DFT results

Calculations on Sn3Hg2CdAg6S6Se6 [P1] with TPSSh yield a computed electronic band gap of 0.5 eV.

Calculations on Ta2HfGe2(100) [P4/mbm] (3.5 Å film) with HSE06 yield a computed electronic band gap of 0.0 eV.

With N12-SX, we obtain for CsLiTiF6 [P312] a computed electronic band gap of 6.9 eV.

Calculations on hexagonal tripotassium bismuthide(0001) [P63/mmc] (16.3 Å film) with LDA yield a computed electronic band gap of 0.2 eV.